Computed values

OSc<sub>6</sub>Sn<sub>2</sub> in P-3m1, partner: Mg(0001) | PBEsol | work of adhesion to Mg(0001) by PBEsol 1.72 J/m² | wetting ratio with Mg(0001) by PBEsol 1.372
Al<sub>5</sub>CuZr<sub>2</sub> in Pbam, partner: Mg(0001) | PBEsol | work of adhesion to Mg(0001) by PBEsol 1.96 J/m²